In₄S₄TeSe (Cm)
functional: rev-vdW-DF2
volume: 24.7 A^3/atom

In₂Hf₂C (R-3m)
functional: PBEsol
volume: 19.0 A^3/atom

In₃Rh₄Sc (Pmmm)
functional: CHGNet 0.3.0 (machine-learned potential)
volume: 17.1 A^3/atom

InHgAgTe₃ (Cm), Cm order with 57% unlike pairs
functional: r2SCAN
volume: 34.7 A^3/atom

Sn3HfS3Se5 (P3m1)
functional: rev-vdW-DF2
volume: 24.8 A^3/atom

CuAs₂O₆ (P-1), -2.4% uniaxial strain along [010]
functional: r2SCAN+D3(BJ)
volume: 13.3 A^3/atom

TaHf₅SiC₃ (P3m1)
functional: PBEsol
volume: 15.6 A^3/atom

GaAl₂InN₃As (Pm)
functional: PET-OMat-S (machine-learned potential)
volume: 14.7 A^3/atom

Cd2ZnS2Se (P3m1), at 6 GPa
functional: r2SCAN
volume: 22.6 A^3/atom

ordered PbTe₀.₅S₀.₅ (P4/mmm)
functional: PET-OMAD-S (machine-learned potential)
volume: 30.0 A^3/atom

Al2Ga2N3As (P3m1), -3.6% uniaxial strain along [0001]
functional: PBEsol
volume: 13.2 A^3/atom

ordered PbSe₀.₄Te₀.₆ (Immm)
functional: PBEsol
volume: 31.4 A^3/atom